[PET-OMat-S (machine-learned potential)] LaRhGe (lanthanum rhodium germanide) (P-6m2): bulk modulus = 86 GPa
[PBEsol] SrBaTi2N4 (strontium barium titanium nitride) (P4mm): bulk modulus = 121 GPa
[r2SCAN] CdHg2Se2Te (Imm2): bulk modulus = 46 GPa
[PET-OMAD-S (machine-learned potential)] B2 MgSc (Pm-3m): bulk modulus = 47 GPa
[PET-OMat-S (machine-learned potential)] Mn-V-Co-Al compound MnVCo6Al4 (I4/mmm): bulk modulus = 175 GPa
[HSE06] TaV2SiC4 (P3m1): bulk modulus = 223 GPa
[MACE-MPA-0 (machine-learned potential)] Mo3Ni (Cmmm): bulk modulus = 274 GPa
[PET-MAD-S 1.6 (machine-learned potential)] MoZr3Nb2N6 (molybdenum zirconium niobium nitride) (P-6m2): bulk modulus = 247 GPa
[PBEsol] Ba2NbS2Se2 (I4/mmm): bulk modulus = 64 GPa
[PBEsol] La-Co-Pt-Al compound LaCo2PtAl2 (Cccm): bulk modulus = 142 GPa
[PET-OMAD-S+D3(BJ) (machine-learned potential)] GaAl4As5 (I-4m2): bulk modulus = 72 GPa
[PBEsol] Li2PtO3 (C2/m): bulk modulus = 112 GPa
[HSE06] SrMg2Cu2 (I4/mmm): bulk modulus = 41 GPa
[PBEsol] Th4N4Cl3F (Cm): bulk modulus = 26 GPa
[optB88-vdW] Ta-In compound Ta3In (P4/mmm): bulk modulus = 155 GPa
[PET-OMAD-S (machine-learned potential)] Y-Li-Sn compound Y2LiSn (P4/mmm): bulk modulus = 49 GPa